Within ωB97X-D3(BJ), the gas-phase addition of Si2H6 to OsO4 to form OsO2(SiH3O)2 is found to have a Δ_rS(298 K, 1 bar) of -132.9 J/(mol K) and a ΔZPE of reaction of 10.8 kJ mol⁻¹.
Within rev-vdW-DF2//r2SCAN+rVV10, SiH3(NMe2) adsorbed on bare monoclinic ZrO2(-111) (molecularly adsorbed at 0.75 per nm²) (remark: not checked against measurements) is found to have an adsorbate binding energy E_b (more negative = stronger binding) of -1.36 eV.
Within ωB97M-V/SMD//B3LYP-D4, the intermediate in the aqueous cleavage of the Si-Si bond of Si(OH)3-SiH3 (a cluster model of silicon) by HF2⁻ (1 further explicit water, etchant at 1 mol/L, associative path; at this point: adduct) is found to have a Wiberg index of the scissile Si–Si bond to the leaving group of 0.87, an IAO net charge q(Si) of the central atom of 1.57 e, a leaving-silicon IAO charge of 0.26 e and a Wiberg bond index of the newly formed Si–F bond of 0.45.
Within r2SCAN+rVV10, Er-doped layered hexagonal GaN (50% of cation sites, layers held flat) (zero pressure, one Ga24Er24N48 SQS) is found to have a cell volume divided by the number of cation sites of 27.53 Å3 and a c-to-a ratio of 1.314.
polar orthorhombic (Pca21) Hf0.5Zr0.5O2 with Ga on 6.25% of the cation sites and compensating vacancies on 1.56% of the O sites ((111)-oriented film at +2% epitaxial strain, biaxial, one Hf15Zr15Ga2O63 special quasirandom structure, uniform switching through the Pbcm phase, oxygen ions passing through the cation planes) was studied in HSE06 on r2SCAN+rVV10 geometries, where its calculated band gap (at the transition state) equals 4.88 eV.
CHCCHCO on the (0001) surface of cobalt was studied in rev-vdW-DF2, where its shortest interfacial C–Co bond, adsorbate C to surface Co equals 1.93 Å, its shortest interfacial O–Co bond, adsorbate O to surface Co equals 1.99 Å, its d_C–H of the adsorbed species equals 1.10 Å, its longest C-C bond length in the adsorbate equals 1.44 Å and its d_C–O of the adsorbed species equals 1.29 Å.
PbPt2O4 (P-1) (r2SCAN structure, axes a < b < c) was studied in LAK, where its resistivity × mean free path (constant MFP, based on direction-averaged conductivity) equals 28.6 ×10⁻¹⁶ Ω m².
The reaction O-H* + Hf(NMe2)4 → O-Hf(NMe2)3* + HNMe2 (Hf(NMe2)4 = tetrakis(dimethylamido)hafnium) at a full inhibitor layer of benzotriazole (bound by benzotriazole + OH* → C6H4N3* + H2O; 2.1 per nm²) on amorphous SiO2 with 4.1 OH/nm² (1.45 nm² supercell, gas pressure 10 Pa) was studied in transition-state theory on optB88-vdW//r2SCAN+rVV10 (remark: not checked against measurements; one patch of a glass that a learned potential made; the slab has a lower form; with estimated vibrations), where its Arrhenius E_a of the reaction from the adsorbed state at 250 °C equals 0.63 eV, its log10(k/s⁻¹) from the adsorbed state at 250 °C equals 4.5, its log10 of the back-reaction rate constant in s⁻¹ at 250 °C equals -3.5, its activation energy from the local Arrhenius slope for gaseous product desorption at 250 °C equals 0.64 eV, its log10 of the desorption rate constant of the gaseous product in s⁻¹ at 250 °C equals 10.0 and its log10 of the reactive sticking coefficient at 250 °C equals -3.8.
Within optB88-vdW//rev-vdW-DF2, Ir(EtCp)(cod) adsorbed on Ir(111) precovered with 5.6 NH per nm² (1.61 nm² cell, cod: 1,5-cyclooctadiene) (remark: the same calculation in rev-vdW-DF2 missed its lab check on clean surfaces; the layer has a lower arrangement that the search missed; the search may have missed a lower arrangement of the layer; it binds differently on the clean surface) is found to have a weakening of adsorption relative to the clean surface (positive if weaker) of 0.09 eV.
HfCl4 adsorbed on a full inhibitor layer of butanethiol (bound by BuSH → C4H9S* + H*; 4.4 per nm²), less one molecule per cell, on bare NiSi(010) surface, indexed in Pnma with b as the shortest axis (cell footprint 1.13 nm²) was studied in transition-state theory on optB88-vdW//r2SCAN+rVV10 (remark: not checked against measurements; the reference layer relaxed to a lower form; the slab has a lower form; with estimated vibrations), where its k_B T² d ln k_des/dT for molecular desorption at 250 °C equals 1.28 eV, its log10 k_des (k_des in s⁻¹) for desorption of the intact molecule at 150 °C equals 2.7, its log10 k_des (k_des in s⁻¹) for desorption of the intact molecule at 250 °C equals 5.6 and its log10 k_des (k_des in s⁻¹) for desorption of the intact molecule at 350 °C equals 7.6.
Within r2SCAN-D4//ωB97X-D3(BJ), the gas-phase dissociative ionization e⁻ + Si(OH)2(OMe) → Si(OH)2 + OCH3⁺ (rearranged) + 2 e⁻ (remark: not checked against measurements) is found to have a thermochemical threshold E_th(0 K) of 10.37 eV.
Within HSE06 on r2SCAN+rVV10 geometries, the 180° domain wall on (11-20) in wurtzite Al0.250Ga0.750N (the armchair inversion boundary, one random arrangement of 240 sites) (remark: not checked against measurements) is found to have a domain wall energy of 359 mJ/m² and a mean energy barrier for one-step propagation of a planar domain wall of 342 mJ/m².
Within ωB97M-V//r2SCAN+rVV10, the etch reaction SnF4(s) + CH3OH(g) → SnF3(OCH3)(g) + HF(g) of SnF4(s) (I4/mmm) (remark: only r2SCAN+rVV10 has a lab check's verdict) is found to have an overall reaction energy per removed atom of 2.17 eV.
Within scalar-relativistic LDA, an isolated pair of neutral Mg and La atoms (lowest electronic state found, relative to the separate atoms) (remark: not checked against measurements) is found to have an interatomic potential energy U(r) at r = 2 Å of 3.752 eV, an interatomic potential energy U(r) at r = 2.2 Å of 1.555 eV, an interatomic potential energy U(r) at r = 2.4 Å of 0.326 eV, an interatomic potential energy U(r) at r = 2.6 Å of -0.312 eV and an interatomic potential energy U(r) at r = 2.8 Å of -0.601 eV.
Bis(ethylcyclopentadienyl)ruthenium adsorbed on a full inhibitor layer of acetic acid (bound by AcOH + OH* → C2H3O2* + H2O; 4.1 per nm²), less one molecule per cell, on amorphous TiO2 with 4.1 OH/nm² (1.46 nm² supercell, gas pressure 10 Pa) was studied in transition-state theory on r2SCAN+rVV10 (remark: not checked against measurements; one patch of a glass that a learned potential made; with estimated vibrations), where its log10 θ_eq of the intact molecule at 250 °C, neglecting reactions equals -4.5.
Interstitial Al (Al_i) in HfAl (Cmcm) was studied in r2SCAN (remark: another form has nearly the same energy), where its relaxation volume in a 192-site supercell equals 20.6 Å3 and its shortest defect–Al distance equals 2.38 Å.
The etch step *Zn + *OH + HF(g) → *Zn-F + H2O(g) (HF turning OH into H2O; once the site has reacted with 1 HF) on pristine (10-10) facet of hexagonal wurtzite ZnO (computational cell spanning 1.34 nm² in the surface plane) was studied in r2SCAN+rVV10, where its ΔE_ZPE (separated reactants → separated products) equals 0.00 eV.
Within transition-state theory on optB88-vdW//r2SCAN+rVV10, the reaction [CH2O]* + Ru(EtCp)2 → EtCp* + [CH2O]Ru(EtCp)* (Ru(EtCp)2 = bis(ethylcyclopentadienyl)ruthenium) at a full inhibitor layer of trimethoxy(propyl)silane (bound by Si(nPr)(OMe)3 → SiC5H13O2* + CH2O* + ½ H2; 2.0 per nm²) on clean (110) facet of W (1.48 nm² supercell, gas pressure 10 Pa) (remark: not checked against measurements; from a constrained structure, not a true saddle; the final products' energy is unknown; with estimated vibrations) is found to have a log10 of net reaction events per site per second at 150 °C, disregarding competing reactions of -53.7, a log10 of net reaction events per site per second at 250 °C, disregarding competing reactions of -43.5 and a log10 of net reaction events per site per second at 350 °C, disregarding competing reactions of -36.8.
Within harmonic transition-state theory on RPBE//rev-vdW-DF2, decomposition of adsorbed CCHC(O)CCHC to adsorbed CCHC(C)O and adsorbed CHC on the Mo(110) surface is found to have a lg(k_fwd/s⁻¹) at 200 °C of 5.9, a lg(k_fwd/s⁻¹) at 300 °C of 7.2, a lg(k_fwd/s⁻¹) at 400 °C of 8.1 and a log₁₀(k_−1/s⁻¹), reverse step, per site with θ = 1 for each reacting adsorbate, T = 300 °C of 1.6.
Within rev-vdW-DF2, MoOBr3 adsorbed on Si-terminated hexagonal MoSi2(10-11) (remark: this method missed its lab check; the surface itself rearranges; some starts fell apart, so it may be short-lived) is found to have an adsorption energy ΔE_ads (exothermic negative) of -3.44 eV and a formation energy relative to Mo(s), HBr(g), H2O(g) and H2(g) of -4.12 eV.
A N–F defect pair (N_O–F_O) in baddeleyite-type HfO2 (most stable geometry for each charge state) was studied in HSE06 (remark: the supercell may bias an open shell's anisotropy; unreliable, as a carrier is only weakly bound; not checked against measurements), where its change in defect formation energy at -1.5% volumetric strain under hydrostatic deformation, charge state -1, Fermi level at the VBM equals 95 meV, its change in defect formation energy at +1.5% volumetric strain under hydrostatic deformation, charge state -1, Fermi level at the VBM equals -67 meV, its change in defect formation energy at -2% biaxial strain in the (001) plane for charge state -1, with the Fermi level at the VBM equals 185 meV, its change in defect formation energy at +2% biaxial strain in the (001) plane for charge state -1, with the Fermi level at the VBM equals -157 meV, its ΔE_f (q = -1, E_F = E_VBM) at -1% strain under uniaxial stress along [100] equals 85 meV and its ΔE_f (q = -1, E_F = E_VBM) at +1% strain under uniaxial stress along [100] equals -82 meV.
the aqueous cleavage of the Si-N bond of Si(NH2)3-NH2 (a cluster model of silicon nitride) by HO2⁻ (keeping its O-O bond) (3 further explicit waters, etchant at 1 mol/L, associative path) was studied in r2SCAN-D4/SMD//B3LYP-D4 (remark: this method missed its lab check; ωB97M-V's Si-N barriers are far below those from measured etch rates), where its Gibbs free energy of activation ΔG‡ at 25 °C for the greatest climb from the reactants or any previously reached minimum equals 43.6 kJ mol⁻¹ and its base-10 logarithm of the per-bond Eyring rate in s⁻¹ at 25 °C and an etchant concentration of 1 mol L⁻¹ equals 5.1.
Within r2SCAN+rVV10, the ligand transfer F* + SiCl(CH3)3 → Cl* + SiF(CH3)3, which hands Cl to a top La atom (originally bonded to 9 F) on LaF3(0001) facet (simulation cell with a 1.33 nm² cross-section parallel to the surface) (remark: this method missed its lab check on barriers) is found to have an activation barrier relative to the adsorbed state of 0.72 eV, a transition-state energy vs. reactants at infinite separation of 0.09 eV and a reverse barrier from the adsorbed products of 0.39 eV.
Within ωB97M-V//ωB97X-D3(BJ), gaseous cyclohexanone is found to have a vertical IP of 9.21 eV and an ionization energy (adiabatic) of 9.01 eV.
Within HSE06 at r2SCAN's lattice, a Co–Al defect pair (Co_i–Al_Si) in c-Si (q = 0, C3v) (remark: further local modes may be missing) is found to have a ⟨d(Al–Si)⟩ (defect Al, 4 neighbors, 64-site cell) of 2.441 Å.
ZnI2 (I41/acd) was studied in optB88-vdW//rev-vdW-DF2 (remark: not checked against measurements), where its heat of formation at 298 K from solid zinc and I2 gas at 1 bar, with harmonic phonons equals -0.899 eV atom⁻¹.
Within scalar-relativistic Hartree-Fock, the C–Mg pair (neutral atoms, isolated) (lowest state found, referenced to the free atoms) (remark: not checked against measurements) is found to have an interatomic potential energy U(r) at r = 0.07 Å of 9413.2 eV, an interatomic potential energy U(r) at r = 0.1 Å of 5606.5 eV, an interatomic potential energy U(r) at r = 0.125 Å of 3936.6 eV, an interatomic potential energy U(r) at r = 0.15 Å of 2899.6 eV, an interatomic potential energy U(r) at r = 0.2 Å of 1753.7 eV and an interatomic potential energy U(r) at r = 0.25 Å of 1169.8 eV.
the gas-phase reaction Mo(acac)3 → Mo(acac)2(CH3) + CH3C(O)CHCO (acac: acetylacetonate) was studied in transition-state theory on r2SCAN-D4//PBE0-D3(BJ) with Lindemann falloff (remark: the same calculation in ωB97M-V missed its lab check on main-group rates; the saddle lies below the separated products; a bond opens before this saddle, over an unknown barrier), where its log k upper limit (base 10, k in s⁻¹) at 300 °C and 100 Pa N2 equals -7.9.
Within HSE06, a Sn substitutional on Si (Sn_Si) in FeSi-type RuSi (P213) (remark: a charge may not be stable; a further charge may be stable; this method missed its lab check) is found to have a lower limit of the stable charge states of -1 e.
Within scalar-relativistic PBE0, an isolated pair of neutral Mn and In atoms (lowest electronic state found, relative to the separate atoms) (remark: not checked against measurements) is found to have an interatomic potential energy U(r) at r = 2.2 Å of 0.662 eV, an interatomic potential energy U(r) at r = 2.4 Å of -0.228 eV and an interatomic potential energy U(r) at r = 2.6 Å of -0.602 eV.
Within rev-vdW-DF2, a sliding vdW heterobilayer (top layer SnS2, bottom layer HfS2, 0° twist, initial stacking AbC AbC, final stacking AbC BcA) (stacking written from the bottom layer up, anion sites capitalized, lattice mismatch fully accommodated by strain) (remark: not checked against measurements; sensitive to the choice of valence shells) is found to have an interlayer binding energy (in AbC AbC stacking) of 17.98 meV/Å², a sliding barrier (out of AbC AbC stacking) of 23.04 meV per unit cell, a sliding barrier per area (out of AbC AbC stacking) of 2.003 meV/Å², a sliding barrier (out of AbC BcA stacking) of 6.89 meV per unit cell and a peak interlayer shear stress (out of AbC AbC stacking) of 409 MPa.
A Mo substitutional on Al (Mo_Al) in corundum (Al2O3) was studied in r2SCAN with HSE06 band edges (remark: less sure for a partly filled d or f shell; the host's gap may be too narrow), where its transition level ε(+2/+1) measured from the VBM equals 2.50 eV, its transition level ε(+2/+1) measured down from the CBM equals 5.61 eV, its transition level ε(+1/0) measured from the VBM equals 3.61 eV, its transition level ε(+1/0) measured down from the CBM equals 4.50 eV, its transition level ε(0/-1) measured from the VBM equals 6.88 eV and its transition level ε(0/-1) measured down from the CBM equals 1.22 eV.